Calculated properties

1. clean Si(001)-2×1, band of the Si-H stretch of SiH bonded to three Si (one mode per cell) at the reacting site after the step SiH2Cl2(g) → SiHCl2* + H* (at the two atoms of one dimer (bare Si and bare Si)), 2.4 nm² cell: r2SCAN+rVV10 (remark: the product may have lower forms) harmonic vibrational frequency 2164 cm^-1, anharmonic wavenumber estimated from a Morse potential 2083 cm^-1, harmonic frequency with H replaced by D 1556 cm^-1